Calculations on gaseous GeH2(NH3) (name: amminedihydridogermanium) with G0W0@ωB97X-D3(BJ)//ωB97X-D3(BJ) (remark: not checked against measurements) yield a binding energy of the occupied level numbered 6 from the HOMO, degenerate sets counted once of 29.6 eV.